{"compound": "Os3As2", "space_group": "P-3m1, #164", "method": "r2SCAN meta-GGA", "ΔHf [eV per atom]": 0.45}